Crystal, Symmetry, Functional, Result
BaPtAl3, I4mm, r2SCAN, volume 22 Å³/atom
ScV2Ga4, I4/mmm, r2SCAN, log moment slope with log volume 2.42; hydrostatic bulk modulus 108 GPa